DFT results

| Compound | Space group | Theory | Remark | Result |
|---|---|---|---|---|
| magnesium tin oxide MgSn₃O₄ | P4mm | MACE-MPA-0+D3(BJ) (machine-learned potential) | doubtful: the cell is unstable against strain in DFT | shear modulus (Hill average) 18.25 GPa; Young's modulus (Hill average) 48.62 GPa; elastic constant C11 102.6 GPa; elastic constant C12 85.04 GPa; elastic constant C13 26.40 GPa; elastic constant C33 40.90 GPa |
| vanadium molybdenum tantalum sulfide VMo₂TaS₈ | P3m1 | rev-vdW-DF2 | - | volume 18 Å³/atom |
| LaScAg₂Cd₂P₄ | P3m1 | HSE06 | - | calculated smallest direct gap 1.433 eV |
| Ti-Co-Al compound TiCo₂Al₅ | I4/mmm | vdW-DF-C09 | - | formation energy -0.5 eV/atom |